In on Ge's site next to N on Ge's site in diamond-cubic Ge (Fd-3m) (at the measured lattice, charge -1, spin 1/2, about C3v symmetry, nucleus: Ge with 4 Ge at 2.45 to 2.48 Å, 4.21 Å from the atom with the most spin, mean of 6 alike) was studied in hybrid DFT (HSE06) (remark: the cell is far too small for this state; sensitive to the k-mesh; rough, as it's sensitive to the k-mesh; the isotropic part lacks core polarization), where its smallest-magnitude principal value of the ⁷³Ge hyperfine tensor equals -21.6 MHz, its germanium-73 hyperfine tensor eigenvalue with the middle absolute value equals -22.0 MHz and its principal ⁷³Ge HFCC of greatest magnitude equals -23.7 MHz. A Pt_Si center in zinc-blende Si₀.₅Ge₀.₅ (No. 216) (an ordered alloy, charge +1, spin 1/2, about C3v symmetry, nucleus: Ge with 3 Si at 2.39 to 2.40 Å and 1 Pt at 2.42 Å, 2.42 Å from the atom with the most spin) was studied in hybrid DFT (HSE06) (remark: sensitive to the k-mesh; the isotropic part lacks core polarization), where its smallest-magnitude principal value of the ⁷³Ge hyperfine tensor equals -28.7 MHz, its germanium-73 hyperfine tensor eigenvalue with the middle absolute value equals -28.7 MHz and its principal ⁷³Ge HFCC of greatest magnitude equals -64.0 MHz.